Simulation summary

r2SCAN+rVV10 gives the reaction Si-C + H2 → Si-H + H-C of one molecule with one Si-C bond in hydrogenated a-SiCN containing 39 atom % H (Si36N22C28H54 supercell) (local environment of one typical 1.89 Å bond: 1 N and 3 C around the attacked Si, 4 Si around the leaving C, whose remaining bonds make 89°, 104° and 132° with that bond) (remark: not checked against measurements; the glass is a bond-switching model) an energy of the molecule beside the bond before it reacts (relative to the free gas and the empty glass) of 0.09 eV.